Calculated properties

Compound & System & Method & Remark & Result \\
\hline
Si28B24N54C8H10 model of amorphous SiBCN with 8 at.% hydrogen & one H2 molecule, at one cell's bottleneck, in a ring of 3 Si, 4 B, 1 C and 6 N atoms, centred 1.54 Å from the nearest atom of the undisturbed glass, closest contact H to H 1.79 Å & r2SCAN+rVV10 & the glass is a bond-switching model; for the intact gas, which may also react with the glass & hop distance over the barrier 9.8 Å; greatest start-to-end displacement of an atom of the glass matrix in the activated hop 0.0 Å; activation energy for that single hop out of the shallower well (coarser computational settings) 0.77 eV; migration energy E_m for that individual jump from its deeper side, computed with coarser settings 0.78 eV \\
amorphous Si3N4 with 4.3 NH2 and 4.3 NH per nm² & butylamine adsorbed, 1.16 nm² cell, gas at 10 Pa & transition-state theory on ωB97M-V//r2SCAN+rVV10 & not checked against measurements; one patch of a glass that a learned potential made; the slab has a lower form & log10 of the equilibrium fractional coverage by the intact molecule at 250 °C, ignoring reactions -6.5 \\
Ta(NH3)Br4* on the N-terminated ε-TaN(10-11) surface & - & rev-vdW-DF2 & some starts fell apart, so it may be short-lived & Bader charge on the adsorbate (net) -0.43 e; adsorbate-induced work function change, one adsorbate per 1.12 nm² 0.38 eV; largest harmonic frequency of the adsorbed species 3418 cm⁻¹ \\
α-aluminum(III) oxide & interstitial H next to interstitial H, charge +2, atom: O with 1 H at 0.99 Å and 3 Al at 1.90 to 2.03 Å, 1.0 Å from the defect & DFT-r2SCAN & - & net Bader charge on O in the ground state -1.56 e; O Bader charge variation ΔQ with respect to the perfect lattice 0.11 e \\